DFT results

Within r²SCAN+SOC, HfTi3P2 (I4mm) is found to have a density of states within about 0.2 eV of the Fermi level of 0.501 states/eV per atom.
Within PBEsol, LiNbPtZn (F-43m) is found to have an electron effective mass of 0.21 electron masses.
ordered HgS$_{0.75}$Te$_{0.25}$ (Pm) was studied in Stillinger-Weber (force field), where its bulk modulus equals 60 GPa.
Within PBEsol, wurtzite AlN (sheared by +1.12% between the [11-20] and [1-100] axes) is found to have a calculated band gap of 4.06 eV. Measurements on unstrained AlN (wurtzite, P63mc) find a band gap of 6.0 eV (300 K).